DFT results

DFT (r2SCAN) gives Sr4N2Se (space group Cmcm) a mean Sr on-site force constant of 93 N/m, a mean N on-site force constant of 76 N/m and a mean Se on-site force constant of 76 N/m.